Calculated properties

## cleavage of the SCl–Cl bond in gas-phase SCl2
r2SCAN-D4//ωB97X-D3(BJ) results
remark: not checked against measurements
BDE(0 K): 2.59 eV

## gas-phase dissociation GaMe2(SiCl3) → GaMe2 + SiCl3
r2SCAN-D4//ωB97X-D3(BJ) results
remark: not checked against measurements
BDE(0 K): 2.91 eV

## cleavage of the MgCl–I bond in gas-phase MgClI
CCSD(T)//ωB97X-D3(BJ) results
remark: not checked against measurements
BDE(0 K): 3.36 eV

## gas-phase Y(SH)3 fragmentation yielding Y(SH)2 and SH
r2SCAN-D4//ωB97X-D3(BJ) results
remark: not checked against measurements
BDE(0 K): 4.10 eV